Simulation summary

[PBEsol on HSE06 geometries] MgO, Ga incorporated on the Mg sublattice adjacent to Li incorporated on the Mg sublattice, charge +1, spin 1/2, about Cs symmetry, nucleus: O with 5 Mg at 2.14 to 2.22 Å and 1 Li at 2.31 Å, with the most spin (remark: HSE06, which gave the structure, may spread the hole too far): ¹⁷O hyperfine coupling (A_xx + A_yy + A_zz)/3 = -14.3 MHz, ¹⁷O dipolar hyperfine coupling T (A∥ = a_iso + 2T) = -50.3 MHz, ¹⁷O quadrupolar coupling constant C_Q = -6.13 MHz, spin density integrated over the atom's Voronoi cell = 0.341 electrons